Q: What does RPBE give for Cr diffusion in bulk hcp Ru (remark: the same calculation in r2SCAN missed its lab check)?
A: The activation energy including any defect formation is 4.59 eV.